Computed values

Crystal & Case & Method & Result \\
\hline
the gas-phase reaction ZnMe(iPr) → ZnHMe + propene & - & PBE0-D3(BJ) & magnitude of the transition state's imaginary frequency 834 cm-1; C-H distance in the transition state (breaking bond) 1.644 Å; Zn-C distance in the transition state (breaking bond) 2.096 Å; Zn-H distance in the transition state (forming bond) 1.672 Å \\
gas-phase reaction ZnMe(OEt) → ZnHMe + MeCHO & - & PBE0-D3(BJ) & magnitude of the transition state's imaginary frequency 505 cm-1; C-H distance in the transition state (breaking bond) 1.701 Å; Zn-O distance in the transition state (breaking bond) 2.068 Å; Zn-H distance in the transition state (forming bond) 1.636 Å \\
the gas-phase reaction OsCp2 + H2O → OsCp(OH) + CpH & - & PBE0-D3(BJ) & magnitude of the transition state's imaginary frequency 1193 cm-1; O-H distance in the transition state (breaking bond) 1.297 Å; Os-C distance in the transition state (breaking bond) 2.916 Å; C-H distance in the transition state (forming bond) 1.318 Å; Os-O distance in the transition state (forming bond) 2.086 Å \\
gas-phase reaction Nb(OEt)5 + H2O → Nb(OH)(OEt)4 + EtOH & - & PBE0-D3(BJ) & magnitude of the transition state's imaginary frequency 855 cm-1; O-H distance in the transition state (breaking bond) 1.211 Å; Nb-O distance in the transition state (breaking bond) 2.194 Å; O-H distance in the transition state (forming bond) 1.197 Å; Nb-O distance in the transition state (forming bond) 2.214 Å \\
gas-phase reaction Zn(OMe)2 + HF → ZnF(OMe) + MeOH & - & PBE0-D3(BJ) & magnitude of the transition state's imaginary frequency 324 cm-1; F-H distance in the transition state (breaking bond) 1.104 Å; Zn-O distance in the transition state (breaking bond) 1.865 Å; O-H distance in the transition state (forming bond) 1.256 Å; Zn-F distance in the transition state (forming bond) 2.134 Å \\
the gas-phase reaction TaF4(OEt) → TaF4(OH) + C2H4 & - & PBE0-D3(BJ) & magnitude of the transition state's imaginary frequency 1028 cm-1; C-H distance in the transition state (breaking bond) 1.227 Å; O-C distance in the transition state (breaking bond) 2.226 Å; O-H distance in the transition state (forming bond) 1.598 Å \\
gas-phase reaction SiH3(iBu) → SiH4 + Me2C=CH2 & - & PBE0-D3(BJ) & magnitude of the transition state's imaginary frequency 866 cm-1; C-H distance in the transition state (breaking bond) 1.772 Å; Si-C distance in the transition state (breaking bond) 2.071 Å; Si-H distance in the transition state (forming bond) 1.575 Å \\
the gas-phase reaction BiH2(OSiMe3) → BiH + SiMe3(OH) & - & PBE0-D3(BJ) & magnitude of the transition state's imaginary frequency 1508 cm-1; Bi-H distance in the transition state (breaking bond) 1.867 Å; Bi-O distance in the transition state (breaking bond) 2.257 Å; O-H distance in the transition state (forming bond) 1.397 Å \\
gas-phase reaction SeH(tBu) → SeH2 + Me2C=CH2 & - & PBE0-D3(BJ) & magnitude of the transition state's imaginary frequency 742 cm-1; C-H distance in the transition state (breaking bond) 1.215 Å; Se-C distance in the transition state (breaking bond) 2.947 Å; Se-H distance in the transition state (forming bond) 1.912 Å \\
gas-phase reaction GaCl2(NiPr2) → GaCl2(NHiPr) + propene & - & PBE0-D3(BJ) & magnitude of the transition state's imaginary frequency 1154 cm-1; C-H distance in the transition state (breaking bond) 1.704 Å; N-C distance in the transition state (breaking bond) 1.589 Å; N-H distance in the transition state (forming bond) 1.147 Å \\
gas-phase reaction BiH2(OMe) → BiH3 + HCHO & - & PBE0-D3(BJ) & magnitude of the transition state's imaginary frequency 878 cm-1; C-H distance in the transition state (breaking bond) 1.315 Å; Bi-O distance in the transition state (breaking bond) 2.430 Å; Bi-H distance in the transition state (forming bond) 1.999 Å \\
gas-phase reaction Cd(OMe)2 → CdH(OMe) + HCHO & - & PBE0-D3(BJ) & magnitude of the transition state's imaginary frequency 651 cm-1; C-H distance in the transition state (breaking bond) 1.506 Å; Cd-O distance in the transition state (breaking bond) 2.281 Å; Cd-H distance in the transition state (forming bond) 1.810 Å \\
gas-phase reaction Zn(vinyl)2 → ZnH(vinyl) + C2H2 & - & PBE0-D3(BJ) & magnitude of the transition state's imaginary frequency 722 cm-1; C-H distance in the transition state (breaking bond) 1.819 Å; Zn-C distance in the transition state (breaking bond) 2.071 Å; Zn-H distance in the transition state (forming bond) 1.613 Å \\
the gas-phase reaction Si(nPr)Cl3 + NH3 → Si(nPr)Cl2(NH2) + HCl & - & PBE0-D3(BJ) & magnitude of the transition state's imaginary frequency 146 cm-1; N-H distance in the transition state (breaking bond) 1.080 Å; Si-Cl distance in the transition state (breaking bond) 2.891 Å; Cl-H distance in the transition state (forming bond) 1.856 Å; Si-N distance in the transition state (forming bond) 1.850 Å \\
gas-phase reaction Ru(EtCp)(dmpd) + HF → Ru(dmpd)F + EtCpH & dmpd: 2,4-dimethylpentadienyl & PBE0-D3(BJ) & magnitude of the transition state's imaginary frequency 904 cm-1; F-H distance in the transition state (breaking bond) 1.209 Å; Ru-C distance in the transition state (breaking bond) 2.972 Å; C-H distance in the transition state (forming bond) 1.312 Å; Ru-F distance in the transition state (forming bond) 2.154 Å \\
gas-phase reaction Ru(EtCp)2 + H2O → Ru(EtCp)(OH) + EtCpH & - & PBE0-D3(BJ) & magnitude of the transition state's imaginary frequency 1107 cm-1; O-H distance in the transition state (breaking bond) 1.309 Å; Ru-C distance in the transition state (breaking bond) 2.908 Å; C-H distance in the transition state (forming bond) 1.293 Å; Ru-O distance in the transition state (forming bond) 2.114 Å \\